Simulation summary

crystal & symmetry & theory & mean density of states in a window of roughly ±0.2 eV centred on E$_F$ [states/eV per atom] & mean Fermi velocity ⟨v$_F$⟩ [10⁵ m/s] \\
\hline
trigonal niobium disulphide (NbS$_2$) & P$\bar{3}$m1, no. 164 & PBE+D3(BJ) & 0.544 & 4.822 \\